{"formula": "PtNiS4", "sg": "P2/m", "xc": "HSE06 hybrid DFT", "computed band gap of the monolayer [eV]": 1.32}
{"formula": "C6H5O7PSSn2", "sg": "P-1", "xc": "r2SCAN+rVV10", "computed band gap of the monolayer [eV]": 3.89, "computed minimum direct band gap of the monolayer [eV]": 3.95, "computed SOC-included band gap Eg of the monolayer [eV]": 3.89}
{"formula": "YBr2F", "sg": "P6_3/mmc", "xc": "r2SCAN+rVV10", "computed band gap of the monolayer [eV]": 4.44}
{"formula": "AgSb", "sg": "Cmcm", "xc": "r2SCAN+rVV10", "computed band gap of the monolayer [eV]": 0.00}